Compound; Symmetry; Case; Functional; Remark; Result
Si5C4; I4_1/amd; NSP calculation; DFT-r2SCAN; -; V/N 11.1 Å^3/atom
KCoO2; P4/nmm; temperature: 300; DFT-HSE06; without scattering by spins; "phonon thermal conductivity in the direction of highest conductivity at 300 K from HSE06 Boltzmann transport calculations 9.39 W/(m·K); HSE06-BTE average κ_lat at 300 K with no isotope scattering 8.01 W/(m·K); κ_lat (a axis, 300 K, HSE06 BTE) 9.39 W/(m·K); BTE-calculated LTC along the b axis at 300 K using HSE06 9.39 W/(m·K); lattice thermal cond. κ_latt ∥ c (T = 300 K, HSE06, Boltzmann eq.) 5.10 W/(m·K)"
Ba2SrC6F5; P6_3/mmc; -; DFT-r2SCAN; -; "modulus of rigidity (G) 49 GPa; elastic modulus (E) 128 GPa"
Zr5Ti3Tc; R3; (10-11)-oriented surface; DFT-r2SCAN; -; surface energy per unit area 1.71 J m⁻²
Sc2Ti5O13; P-1; -; DFT-HSE06; -; calculated smallest direct gap 3.89 eV
W2HCl5; Cm; -; r²SCAN+U+rVV10; -; "modulus of rigidity (G) 12 GPa; elastic modulus (E) 29 GPa"
LuTaP2; P6_3/mmc; temperature: 300; DFT-r2SCAN; "without scattering by electrons; metallic, and in good metals electrons carry most of the heat; the lattice part leaves out scattering by electrons, so may be too high"; "max. principal κL (300 K, BTE, r2SCAN) 38.81 W/(m·K); lattice contribution to the thermal conductivity at 300 K (directional average, single isotope per element, r2SCAN + BTE) 35.43 W/(m·K); BTE-calculated LTC along the a axis at 300 K using r2SCAN 38.81 W/(m·K); κ_lat,b (300 K, BTE, r2SCAN) 38.81 W/(m·K); κL along c at 300 K (r2SCAN-BTE) 28.51 W/(m·K)"
Ti2MoC3; Immm; -; DFT-r2SCAN; -; bulk modulus K 298 GPa
Li2O2 (lithium peroxide); P4_2/mnm; element: Li; harmonic phonons in HSE06 (as a correction to r²SCAN's); -; "per-axis RMS thermal displacement of Li atoms at 0 K from HSE06 0.0837 Å; per-axis RMS thermal displacement of Li atoms at 298 K from HSE06 0.122 Å"
Cs2KSb; P6_3/mmc; temperature: 600, bands: hse06, carriers: holes, doping: 19; strained cells' levels (r²SCAN, without spin-orbit coupling); -; deformation potential constant for holes 1.1 eV
Li3HfTa2Ir3Ga2Si; Imm2; -; DFT-HSE06; -; V/N 14.3 Å^3/atom
TiSnO4; Cmmm; -; DD-r²SCANH with spin-orbit coupling; -; calculated bandgap energy 3.95 eV
LuNi2CuZn2; Cmmm; -; DFT-r2SCAN; -; r2SCAN square-wire resistivity ρ (w = 8 nm, T = 300 K) 13.7 μΩ cm
La3SiO; Pnma; -; DFT-r2SCAN; -; V/N 25.4 Å^3/atom
CoNi3; P-6m2; -; DFT-r2SCAN; -; V/N 10.6 Å^3/atom
Bi3SbS6; C2/m; -; DFT-r2SCAN; -; heat of formation -0.36 eV/atom
Lu3SnSe2; Immm; (130)-oriented surface; DFT-r2SCAN; -; work function Φ 3.33 eV
Li2AuTaTe4; P-42m; -; DFT-r2SCAN; -; V/N 34.0 Å^3/atom
Cs2AgTaTe4; Fddd; -; DFT-HSE06; -; "calculated smallest direct gap 2.35 eV; calculated Eg (with SOC) 2.11 eV"
La3Ga2Al3O12; I4_1/acd; -; DFT-r2SCAN; -; net magnetic moment μ 0.00 μB/atom
ordered Zr0.5Ti0.5Ir2Zn; P4/mmm; -; DFT-r2SCAN; -; net magnetic moment μ 0.00 μB/atom
La14Ti12O45; P312; -; r²SCANh, of the electrons alone, at long wavelengths; -; "refractive index 2.287; birefringence 0.086"
SnSF; P213; -; DFT-r2SCAN; -; net magnetic moment μ 0.00 μB/atom
ordered SrHf0.5Ti0.5O3; I4/m; -; the Bethe-Salpeter equation (on r²SCAN's bands); -; "Eb^BSE (lowest singlet exciton) 0.708 eV; energy offset ΔE of the lowest optically bright exciton from the lowest singlet state 379 meV; energy spacing from the lowest singlet exciton (S1) to the first nondark one 368 meV; first bright exciton's total oscillator strength 1.16 per nm³; oscillator strength of the first bright exciton along its strongest polarization direction 3.5 per nm³; ΔEST 91.6 meV"